{"compound": "gaseous SiHClBr2", "system": "name: dibromochlorosilane", "method": "r2SCAN-D4//ωB97X-D3(BJ)", "remark": "not checked against measurements", "electron affinity E(optimized neutral) − E(optimized anion) [eV]": 1.04, "vertical detachment energy of the anion [eV]": 2.77}
{"compound": "gaseous TaCl4(py)", "system": "name: tetrachloro(pyridine)tantalum", "method": "ωB97M-V//ωB97X-D3(BJ)", "remark": "not checked against measurements", "electron affinity E(optimized neutral) − E(optimized anion) [eV]": 1.65}
{"compound": "gaseous Si(GeH3)(OMe)2", "system": "name: (germyl)dimethoxosilicon", "method": "ωB97M-V//ωB97X-D3(BJ)", "remark": "not checked against measurements", "electron affinity E(optimized neutral) − E(optimized anion) [eV]": 1.75}
{"compound": "gaseous PtMe2(cod)", "system": "name: (1,5-cyclooctadiene)dimethylplatinum", "method": "PBE0-D3(BJ)//ωB97X-D3(BJ)", "remark": "not checked against measurements; more diffuse functions might bind the anion more; the ion is at best metastable; a dipole-bound anion wouldn't show in this basis", "electron affinity E(optimized neutral) − E(optimized anion) [eV]": -0.15}
{"compound": "gaseous AlMe2I", "system": "name: iododimethylaluminium", "method": "ωB97M-V//ωB97X-D3(BJ)", "remark": "not checked against measurements", "electron affinity E(optimized neutral) − E(optimized anion) [eV]": 0.47, "vertical detachment energy of the anion [eV]": 1.39}
{"compound": "gaseous RhO", "system": "name: rhodium monoxide", "method": "ωB97M-V//ωB97X-D3(BJ)", "remark": "not checked against measurements; unsure, as CCSD(T) disagrees; may be wrong, to judge by measurements", "electron affinity E(optimized neutral) − E(optimized anion) [eV]": 1.20}
{"compound": "gaseous SnMe3(SiMe3)", "system": "name: trimethyl(trimethylsilyl)tin", "method": "r2SCAN-D4//ωB97X-D3(BJ)", "remark": "not checked against measurements; the ion is at best metastable", "electron affinity E(optimized neutral) − E(optimized anion) [eV]": -0.40, "vertical detachment energy of the anion [eV]": 0.62}
{"compound": "gaseous Si(NMe2)", "system": "name: (dimethylamido)silicon", "method": "B2GP-PLYP-D3(BJ)//ωB97X-D3(BJ)", "remark": "not checked against measurements; a ground state's spin is unsure", "electron affinity E(optimized neutral) − E(optimized anion) [eV]": 0.07, "vertical detachment energy of the anion [eV]": 0.25}
{"compound": "gaseous BH3(thf)", "system": "name: trihydrido(tetrahydrofuran)boron", "method": "CCSD(T)//ωB97X-D3(BJ)", "remark": "not checked against measurements; the ion is at best metastable; a dipole-bound anion wouldn't show in this basis", "electron affinity (adiabatic, anion in loosely held pieces) [eV]": -0.52}
{"compound": "gaseous InBr2(CO)", "system": "name: dibromo(carbonyl)indium", "method": "ωB97M-V//ωB97X-D3(BJ)", "remark": "not checked against measurements", "electron affinity E(optimized neutral) − E(optimized anion) [eV]": 3.25}
{"compound": "gaseous C2F5CH=CH2", "system": "name: 3,3,4,4,4-pentafluoro-1-butene", "method": "B2GP-PLYP-D3(BJ)//ωB97X-D3(BJ)", "remark": "not checked against measurements; the ion is at best metastable; a dipole-bound anion wouldn't show in this basis", "adiabatic electron affinity with substantial bond lengthening in the anion [eV]": -0.18}
{"compound": "gaseous SbH2Ph", "system": "name: dihydrido(phenyl)antimony", "method": "ωB97M-V//ωB97X-D3(BJ)", "remark": "not checked against measurements; the ion is at best metastable", "electron affinity E(optimized neutral) − E(optimized anion) [eV]": -0.38, "vertical detachment energy of the anion [eV]": 0.72}